Simulation summary

tetragonal Y2Ge3N4O3 (P-421m, No. 113), (100) facet, 7.8 Å thick layer by PBEsol → surface energy per unit area 1.94 J/m2
hexagonal BiSF (P63mc, No. 186) by HSE06 → computed lowest direct band-gap energy E_dir 2.683 eV
orthorhombic FePt3Ni2 (Cmmm, No. 65), neutral nickel on the iron site (Ni_Fe), relative to the pure elements, supercell of 36 atoms by PBEsol → defect formation enthalpy ΔHf 0.17 eV
tetragonal SnS2 (stannic sulfide) (I41/amd, No. 141), ruthenium substituting for tin (Ru_Sn), 1 out of 8 by r²SCAN → lattice constant a 7.354 Å, lattice constant c 10.36 Å, mean distance between the dopant and its 6 nearest neighbours 2.402 Å, relative change in volume per atom -1.456 %